Calculations on EuBi2S4 [Pnma] with r2SCAN yield an average on-site harmonic force constant for europium of 63 N/m, an average on-site harmonic force constant for bismuth of 84 N/m and an average on-site harmonic force constant for sulfur of 75 N/m. Calculations on CrF5 (chromium pentafluoride) [Pbcm] with r2SCAN+U+rVV10 yield an average on-site harmonic force constant for chromium of 743 N/m and an average on-site harmonic force constant for fluorine of 188 N/m. Calculations on IrAsTe [P213] with r2SCAN yield an average on-site harmonic force constant for iridium of 273 N/m, an average on-site harmonic force constant for arsenic of 214 N/m and an average on-site harmonic force constant for tellurium of 232 N/m. With r2SCAN, we obtain for InGaN2 [Pmc21] an average on-site harmonic force constant for indium of 255 N/m, an average on-site harmonic force constant for gallium of 270 N/m and an average on-site harmonic force constant for nitrogen of 260 N/m.